First-principles data

DFT-r2SCAN run on ThRhBC(210) surface [P4/nmm] finished: surface energy per unit area = 1.86 J/m²
DFT-HSE06 run on ordered Rb0.75Na0.25MgH3 [Im-3m] finished: calculated bandgap = 3.42 eV
the study of a defect (r2SCAN+rVV10, against HSE06's band edges) run on Rb2CuRhCl6 [P-3m1], H interstitial defect (H_i) finished: ΔH_f of the defect at E_F = E_VBM + E_g/2 in its most favorable growth limit = 1.56 eV, ΔE_form(H_i, q = +1) at the VBM = 0.99 eV
DFT-r2SCAN run on In(SO4)(OH) [Cc] finished: self-trapped hole (STH) binding energy = 1.04 eV, energy of the self-trapped hole level above the valence band maximum = 2.69 eV